First-principles data

TmCu2Ge2 (space group I4/mmm), (103) surface by r2SCAN meta-GGA -> surface energy 1.04 J/m2
Zr₅As₂Te₄ (space group C2/m, #12) by r²SCAN+D4 -> volume 24.9 Å³/atom
Mn₂CdO₄ (space group I4₁/amd, #141) by r2SCAN meta-GGA -> formation energy -1.87 eV/atom
TaSb₇F₄₀ (-111) (space group P-1, #2) by r²SCAN+rVV10 -> surface energy 0.14 J/m2
ZrSe3 (space group P21/m) by optB86b-vdW -> density 5.72 g/cm³, energy above competing phases -56 meV/atom
Hf5Ti3N (space group P63/mcm), no spin by r2SCAN meta-GGA -> formation energy -0.20 eV/atom
A15 CoV₃ (211), no spin by r2SCAN meta-GGA -> surface energy 3.26 J/m2
Bi₂SbSe₃ (space group P-3m1, #164) by r²SCAN+rVV10 -> density 7.27 g/cm³, energy above competing phases 5 meV/atom, cohesive energy 3.03 eV/atom, states at Fermi level 0.04 per eV per atom